r2SCAN+rVV10 on rev-vdW-DF2 geometries predicts that an ordered monolayer of the phosphonic acid C18H39O3P (R-PO(OH)2 → RPO3H* + ½ H2, R = octadecyl) on (111) face of bare nickel (3.85 molecules per nm², 1 per cell) (remark: not checked against measurements; uncertain by about 0.2 μB) has a Δμ_spin of the ferromagnetic slab (coated − uncoated) of 0.2 μB per molecule.
optB88-vdW on rev-vdW-DF2 geometries gives an ordered monolayer of the thiol C6H5F9S (R-SH → RS* + ½ H2, R = 1H,1H,2H,2H-perfluorohexyl) on (0001) face of bare cobalt (3.81 molecules per nm², 2 per cell) (remark: not checked against measurements; uncertain by about 0.2 μB) a Δμ_spin of the ferromagnetic slab (coated − uncoated) of -0.6 μB per molecule.